{"compound": "Ni3CuAl2", "space_group": "#65", "system": "(100)-oriented surface, d_slab = 3.5 Å", "method": "HSE06", "DOS within ~0.2 eV of EF [states/eV per atom]": 0.446}
{"compound": "Au3In5Sn", "system": "(010) film, about 14 Å thick ({110} on the underlying cubic axes)", "method": "r2SCAN", "DOS within ~0.2 eV of EF [states/eV per atom]": 0.384}
{"compound": "Ti4SnN2O", "space_group": "#187", "method": "HISS", "DOS within ~0.2 eV of EF [states/eV per atom]": 0.408}
{"compound": "Fe2C", "system": "slab model of the (010) surface, about 10 Å thick, with nickel in place of the outermost iron", "method": "r2SCAN", "DOS within ~0.2 eV of EF [states/eV per atom]": 0.503, "spin polarisation in the vicinity of the Fermi level [%]": -19.06, "maximum local spin moment [μB]": 2.624}
{"compound": "Sr2InAs2", "space_group": "#36", "method": "r2SCAN", "remark": "doubtful", "DOS within ~0.2 eV of EF [states/eV per atom]": 0.301}
{"compound": "Ti2TaMo3", "space_group": "#156", "method": "PBEsol", "DOS within ~0.2 eV of EF [states/eV per atom]": 1.008, "G_Hill [GPa]": 66.97, "E_VRH [GPa]": 181.4, "elastic stiffness c11 [GPa]": 287.8, "elastic stiffness c12 [GPa]": 164.9, "elastic stiffness c13 [GPa]": 163.1}
{"compound": "Ti2Ni2CuAl5", "space_group": "#127", "system": "(100)-oriented surface, d_slab = 8.7 Å", "method": "HSE12", "DOS within ~0.2 eV of EF [states/eV per atom]": 0.366}
{"compound": "SrLa2Cu6", "space_group": "#191", "method": "AM05", "DOS within ~0.2 eV of EF [states/eV per atom]": 0.648}
{"compound": "Ti2Nb2In", "space_group": "#12", "system": "(010)-oriented surface, d_slab = 11.1 Å", "method": "HSE12s", "DOS within ~0.2 eV of EF [states/eV per atom]": 0.960}
{"compound": "Li2AuSn2", "space_group": "I41/amd", "system": "(001) surface, 14.7 Å film", "method": "r2SCAN+SOC", "DOS within ~0.2 eV of EF [states/eV per atom]": 0.402}
{"compound": "Sc2BiO2", "space_group": "#139", "system": "(101)-oriented surface, d_slab = 7.0 Å", "method": "HSE06", "remark": "doubtful", "DOS within ~0.2 eV of EF [states/eV per atom]": 0.184}
{"compound": "PtPd6Ag2", "space_group": "C2/m", "system": "(100) surface, 8.3 Å film", "method": "PBEsol", "DOS within ~0.2 eV of EF [states/eV per atom]": 1.545}